First-principles data

Task: estimate the LAK result for PtSn4 (No. 68).
Answer: electronic density of states near the Fermi level (within about 0.2 eV) 0.256 states/eV per atom

Q: What does DFT-r2SCAN give for Au2AlF5 (No. 71)?
A: The electronic density of states near the Fermi level (within about 0.2 eV) is 0.354 states/eV per atom.

Q: What does MS-B86bl give for Hf5FeAg4 (P4/mmm)?
A: The electronic density of states near the Fermi level (within about 0.2 eV) is 0.855 states/eV per atom, the spin polarization around the Fermi energy is 7.32 % and the maximum local spin moment is 0.963 Bohr magnetons.

Q: What does N12-SX give for Ag7Ge (No. 225) (constrained to the Pd7Ge lattice)?
A: The electronic density of states near the Fermi level (within about 0.2 eV) is 0.258 states/eV per atom.

Task: estimate the DFT-PBEsol result for Sc5IrIn4 (P4/mmm) (-1% biaxial strain in the (001) plane).
Answer: electronic density of states near the Fermi level (within about 0.2 eV) 0.877 states/eV per atom, elastic strain energy 1.184 meV per atom and mean in-plane normal stress in the tension-positive convention -0.647 GPa

Task: estimate the DFT (LDA) result for Rb2Cd2SbBi (P4mm) (on the lattice of Rb2Cd2AsBi).
Answer: electronic density of states near the Fermi level (within about 0.2 eV) 0.096 states/eV per atom

Task: estimate the r2SCAN+SOC result for ReNb2S3Se3 (P3m1).
Answer: electronic density of states near the Fermi level (within about 0.2 eV) 0.812 states/eV per atom

Task: estimate the TM result for Cu2HfP2 (No. 164) (biaxially strained by -0.5% in the (0001) plane).
Answer: electronic density of states near the Fermi level (within about 0.2 eV) 0.127 states/eV per atom, elastic strain energy 0.987 meV per atom and mean in-plane normal stress in the tension-positive convention -1.612 GPa